LDA + Kubo-Greenwood on PBEsol geometries gives disorder due to antisite defects in cubic YAl2 in Fd-3m, cubic (long-range order parameter 0.01, where 1 is ordered and 0 random, atoms at rest, averaged over directions) (remark: not checked against measurements; the lattice partly rebuilt itself on relaxing; a cell changed shape, which a film might not allow) a residual electrical resistivity of 152 μΩ cm.
RPBE//rev-vdW-DF2 gives the reaction Ru(C6H6)(chd)* → Ru(cyclo[CCHCHCHCHCH])(chd)* + H* on Ru/Si-terminated CsCl-type RuSi(110) (chd: 1,3-cyclohexadiene) (remark: this method puts whole depositions too far uphill) a reaction energy with each species adsorbed separately of -0.32 eV.
r²SCAN ΔSCF gives Ga on In's site in bixbyite In2O3 in Ia-3 (charge 0, on the In site with 6 O at 2.18 Å, atom: O with 1 Ga at 2.05 Å and 3 In at 2.15 to 2.23 Å, 2.0 Å from the defect) (remark: such values missed their lab check) a ΔEB(O 1s) relative to the perfect crystal of -0.07 eV, an O 1s initial-state CLS vs. defect-free bulk of -0.05 eV and a final-state term of the O 1s CLS (referenced to the defect-free bulk) of -0.02 eV.
r2SCAN predicts that Al-site Mg in B2 AlNi (remark: not checked against measurements) has a defect relaxation volume of 3.2 Å³, a strain derivative of the formation energy under tensile biaxial strain in the (001) plane of -25 meV/% and a strain derivative of the defect formation energy under uniaxial tension along [100] of -8 meV/%.
PBE0-D3(BJ) predicts that gaseous SiCl2(py) (py: pyridine) has a total dipole moment of 8.06 D, an E_HOMO of -6.12 eV, a calculated HOMO-LUMO separation of 3.69 eV, a ZPE of 248.8 kJ mol⁻¹, an absolute entropy at 298 K (standard state) of 400 J/(mol K) and a harmonic wavenumber of the most intense infrared absorption of 463 cm^-1.
PBEsol (partly with r²SCAN force constants) + T-matrix and Boltzmann transport gives Ru on Al's site in wurtzite AlN in P63mc (charge +1, no free-carrier scattering, 1e20 defects/cm³) (remark: the same calculation in r2SCAN missed its lab check on dopants that give free carriers; the defect's scattering is probably a little low; from a small supercell, whose images affect the defect strongly) an average rate of phonon scattering by defects at 2 THz of 6.5 ns⁻¹, an average rate of phonon scattering by defects at 3 THz of 110 ns⁻¹, an average rate of phonon scattering by defects at 4 THz of 200 ns⁻¹, an average rate of phonon scattering by defects at 6 THz of 87 ns⁻¹, an average rate of phonon scattering by defects at 8 THz of 96 ns⁻¹ and an average rate of phonon scattering by defects at 12 THz of 94 ns⁻¹.
RPBE gives AlTi2C MAX phase (remark: not checked against measurements) a ρλ along the a axis at constant λ of 12.8 ×10⁻¹⁶ Ω m², a ρλ along the c axis at constant λ of 56.3 ×10⁻¹⁶ Ω m² and an orientation-averaged ρ₀λ figure of merit in the constant-mean-free-path approximation of 17.2 ×10⁻¹⁶ Ω m².
r²SCAN on r²SCAN+rVV10 geometries predicts that a Hf atom (in Cl3Hf; bonded to 3 Cl, and to Si of the surface) of the adsorbed product of the step Si-H* + HfCl4 → Si-HfCl3* + HCl on H-terminated Si(110) (one H per top-layer Si atom) (coverage 0.80 per nm²) (remark: the product may have lower forms) has an atoms-in-molecules (AIM) charge on Hf in the ground state of 2.11 e.
HSE06 predicts that interstitial Ni inside the layer in free-standing monolayer 1T-PtSe2 (remark: the same atoms are lower as another defect; a charge is only barely stable; such values missed their lab check) has a charge-state transition level (+1/0) referenced to the VBM of 0.01 eV, a charge-state transition level (+1/0) under the CBM of 1.97 eV and a (+1/0) charge transition level relative to the vacuum level of -6.13 eV.
r2SCAN predicts that an O atom (bonded to 1 In and 2 Ga; 2.99 Å from the defect) at an O vacancy (charge 0; the missing O was bonded to 1 In and 2 Ga; nearest metals Ga at 1.6 Å, In at 1.7 Å, Ga at 2.5 Å, Zn at 3.0 Å and Ga at 3.5 Å) in amorphous InGaZnO4 of low density (5.53 g/cm³) (remark: not checked against measurements; a learned potential made the glass; with the core hole its sign may differ) has an initial-state O 1s core-level binding energy shift relative to the O average in the defect-free film of 0.07 eV and a defect-induced initial-state shift in the O 1s binding energy of the same atom of 0.00 eV.
r²SCAN+rVV10 predicts that Sn-doped zinc-blende Zn0.67Mg0.33O (2.08% of cation sites) with 2.08% compensating cation vacancies (stress-free, one quasi-random Zn30Mg16SnO48 cell) has an effective coordination of O atoms of 3.9 and an average bond length of O of 1.966 Å.
r²SCAN+rVV10 gives the etch step (*Ge)(*Si)SiCl2 + Cl(g) → (*Si)SiCl3 + *Ge• (Cl• breaking the Si-Ge back bond, from the Si side; once the site has reacted with 1 Cl2) on Si0.5Ge0.5(100)-(2×1) with one Cl per dimer atom (1.22 nm² cell) (remark: includes the strain of a crowded layer; its electronic state is in doubt; one random arrangement of the alloy; the saddle covers only a later part of the step) a Si-Cl separation at the saddle point (bond formed in the reaction) of 2.09 Å, a Si-Ge separation at the saddle point (bond broken in the reaction) of 2.86 Å and a lower bound on the imaginary frequency of the transition state of 31 cm^-1.
r²SCAN+rVV10 predicts that the reaction Si-H + H2S → Si-SH + H2 of one molecule with one Si-H bond in hydrogenated silicon nitride glass (SiN:H, H atomic fraction 20%) represented by Si44N62H26 (at one 1.48 Å bond picked as typical, with the attacked Si bonded to 2 H and 2 N, and the leaving H to 1 Si, with the molecule beside it, before it reacts) (remark: the glass is a bond-switching model; other bonds change too) has a Si(attacked)–H(leaving) distance of 1.48 Å, a separation between the Si under attack and the incoming molecule's S of 3.37 Å, a S(molecule)–H(transferred) distance of 1.36 Å and a distance between the leaving H and the transferred H of 2.29 Å.
transition-state theory on rev-vdW-DF2//r²SCAN+rVV10 gives the reaction O-H* + Ru(C6H6)(chd) → O-Ru(C6H6)(chd·H)* (Ru(C6H6)(chd) = (benzene)(1,3-cyclohexadiene)ruthenium) on a-SiO2 slab with 4.1 surface OH per nm² (1.45 nm² cell, gas at 10 Pa) (remark: this method missed its lab check on sticking probabilities; a lower path may exist; one patch of a glass that a learned potential made; the product can fall back, so it assumes a further step that takes 1 s; the slab has a lower form) a log10 of the net rate per site in s⁻¹ at 150 °C, ignoring competing reactions of -1.8, a log10 of the net rate per site in s⁻¹ at 250 °C, ignoring competing reactions of -4.4, a log10 of the net rate per site in s⁻¹ at 350 °C, ignoring competing reactions of -6.1 and a log10 of the net rate per site in s⁻¹ at 450 °C, ignoring competing reactions of -7.4.
r²SCAN+rVV10 gives one H2 molecule on free-standing monolayer 1H-MoS2 with one Mo vacancy (dissociated and chemisorbed) (remark: one such state, which may not be the lowest) a net magnetic moment of 0.00 Bohr magnetons.
HSE06 predicts that Ge on S's site in wurtzite CdS in P63mc has a nearest-neighbor Ge-S distance (charge state +4) of 2.45 Å, an off-center displacement of Ge (charge state +4) of 2.03 Å, a nearest-neighbor Ge-S distance (charge state +2) of 2.49 Å, an off-center displacement of Ge (charge state +2) of 2.41 Å, a nearest-neighbor Ge-Cd distance (charge state +1) of 2.79 Å and an off-center displacement of Ge (charge state +1) of 0.02 Å.
r²SCAN on r²SCAN+rVV10 geometries gives intact adsorbed NO on bare W(110) (coverage 0.88 per nm²) (remark: at best metastable, as a reacted form is lower) a work function of the adsorbate-covered surface of 5.06 eV.
r²SCAN on HSE06 geometries predicts that a phosphorus–gallium divacancy in zinc-blende GaP in F-43m, cubic (charge -3, spin 1/2, about Cs symmetry) has a sum of Ga atomic spin populations of 0.64 electrons and a sum of P atomic spin populations of 0.36 electrons.
ωB97X-D3(BJ) gives gaseous SnH2(NH2)⁻ (singlet, anion of: amidodihydridotin) a Hirshfeld charge q(Sn) of -0.23 e, a lowest Hirshfeld charge on a terminal H atom bonded to the central Sn of -0.21 e, a most positive Hirshfeld partial charge on a single terminal H at the Sn centre of -0.20 e and a total Hirshfeld charge of the coordinated NH2 group of -0.36 e.
optB86b-vdW predicts that a 4-layer stack of H-MoTe2 in AbA BcB CaC AbA stacking (sites lettered from the bottom, anions in capitals) (remark: not checked against measurements) has an interlayer distance between the facing atomic planes of layers 1 and 2 from the bottom of 3.446 Å, an interlayer distance between the facing atomic planes of layers 2 and 3 from the bottom of 3.447 Å and an interlayer distance between the facing atomic planes of layers 3 and 4 from the bottom of 3.446 Å.
rev-vdW-DF2 on r²SCAN+rVV10 geometries predicts that one H2 molecule in amorphous-phase HfO2 (at one cell's bottleneck, in a ring of 4 Hf and 4 O atoms, centred 1.8 Å from the nearest atom of the undisturbed glass, closest contact H to O 1.74 Å) (remark: not checked against measurements; a learned potential made the glass; for the intact gas, which may also react with the glass) has a permeation activation energy EP (maximum along the most favorable pathway through the glass, measured from the free gas) of 1.68 eV and a diffusion energy barrier ΔE_diff (top of the easiest pathway through the glass, with the lowest-energy site as zero) of 1.65 eV.
ωB97M-V//ωB97X-D3(BJ) predicts that the gas-phase dissociative ionization e⁻ + Si(OMe)2(OEt) → Si(OMe)(OEt) + OCH3⁺ (rearranged) + 2 e⁻ (remark: not checked against measurements) has a reaction threshold energy from thermochemistry at 0 K of 9.79 eV.
r²SCAN-D4//ωB97X-D3(BJ) predicts that electron-impact ion-pair formation from gas-phase MoCl5(OH) yielding MoCl5⁺ and OH⁻ (remark: not checked against measurements) has a reaction threshold energy from thermochemistry at 0 K of 9.49 eV.
PBEsol gives t-phase ZrO2 (P42/nmc) with 9.38% Pb (cation-site basis) and 4.69% compensating O vacancies (O-site basis) (stress-free, one quasi-random Zr29Pb3O61 cell) (remark: not checked against measurements; the tetragonal cell is distorted, and is tetragonal only on average) an average high-frequency dielectric constant ε∞ of 5.71.
binary-encounter-Bethe (BEB) theory on Hartree-Fock orbitals with an ωB97M-V threshold predicts that gaseous TiCl3(NC4H8) (name: trichloro(pyrrolidino)titanium) (remark: not checked against measurements; Hartree-Fock's electronic state may differ from DFT's) has a 10 eV total electron ionisation (EI) cross-section of 0.121 Å², a 12 eV total electron ionisation (EI) cross-section of 0.404 Å², a 15 eV total electron ionisation (EI) cross-section of 2.27 Å², a 20 eV total electron ionisation (EI) cross-section of 7.52 Å², a 30 eV total electron ionisation (EI) cross-section of 15.1 Å² and a 50 eV total electron ionisation (EI) cross-section of 21.6 Å².
RPBE on r²SCAN+rVV10 geometries predicts that a short-circuited Ti(0001)/HfO2(001)/Ti(0001) capacitor with a polar Pca2_1 film (8 cation planes thick, hcp Ti strained to fit the film, abrupt single-domain model, polarization counted from cubic fluorite) (remark: the same calculation in HSE06 missed its lab check) has a Schottky barrier for electrons ΦBn (P away from the contact) of 1.04 eV, a Φn (P pointing toward the interface) of 0.77 eV, an EF − EV at the interface that the polarisation points away from of 3.51 eV and an EF − EV at the interface that the polarisation points towards of 3.78 eV.
HSE06 on r²SCAN geometries gives an In atom (bonded to 6 O; 3.85 Å from the defect) at an O vacancy (charge +2; the missing O was bonded to 4 In and 1 Ga; nearest metals Ga at 2.2 Å, In at 2.2 Å, In at 2.4 Å, In at 2.5 Å and In at 2.6 Å) in In-Ga-O in the amorphous phase (In:Ga at. ratio 3:1) (remark: such values missed their lab check, which had only other elements; a learned potential made the glass; includes a lasting rearrangement of the glass) an indium-115 quadrupolar coupling C_Q of -296 MHz.
HSE06 on r²SCAN+rVV10 geometries gives Ba-substituted polar orthorhombic ZrO2 with Ba on 3.12% of cation sites and 1.56% of the O sites vacant to compensate it ((111) film at 0% biaxial strain, one quasi-random Zr31BaO63 cell, lowest unconstrained path found for polarization reversal in 32 formula units) (remark: not checked against measurements) an energy barrier to polarisation reversal, ΔEb of 49.9 meV per formula unit.
RPBE//rev-vdW-DF2 predicts that the reaction SiCl3I* → SiCl2I* + Cl* on Si-terminated NbSi2(10-12) (remark: further bonds break past the saddle) has an apparent activation barrier, referenced to the gas-phase reactant of 0.94 eV.
rev-vdW-DF2 on r²SCAN+rVV10 geometries gives one H2 molecule in amorphous-phase Si3N4 (at one cell's bottleneck, in a ring of 4 Si and 4 N atoms, centred 1.65 Å from the nearest atom of the undisturbed glass, closest contact H to N 1.89 Å) (remark: not checked against measurements; a learned potential made the glass; for the intact gas, which may also react with the glass) a permeation activation energy EP (maximum along the most favorable pathway through the glass, measured from the free gas) of 3.18 eV and a diffusion energy barrier ΔE_diff (top of the easiest pathway through the glass, with the lowest-energy site as zero) of 2.80 eV.
r2SCAN predicts that an O atom (bonded to 1 Ga and 3 Zn; 3.57 Å from the defect) at an O vacancy holding one H (charge -1; as H on metal; the missing O was bonded to 1 In and 3 Zn; nearest metals Zn at 1.6 Å, Zn at 1.8 Å, In at 2.0 Å, Zn at 2.2 Å and Zn at 3.1 Å) in a-InGaZnO (In:Ga:Zn = 5:1:6) (remark: not checked against measurements; a learned potential made the glass; it may ionize in a larger cell; metals trap two of the electrons, and in HSE06 such forms are almost never as stable as charge +1; without the cell's charged background, about 0.2 eV higher per unit of positive charge; with the core hole its sign may differ) has an initial-state O 1s core-level binding energy shift relative to the O average in the defect-free film of 0.43 eV and a defect-induced initial-state shift in the O 1s binding energy of the same atom of -0.36 eV.
rev-vdW-DF2 predicts that HNMe2 adsorbed on bare TiN(100) (coverage 0.86 per nm², intact) has a shortest adsorbate–surface N–Ti distance of 2.35 Å.